Computed values

Within PBEsol, a sheet of Ge4S6TeSe (remark: doubtful) is found to have a ΔE_mix vs. isostructural 2D Ge2S3Se and 2D Ge2S3Te of -0.561 meV atom⁻¹.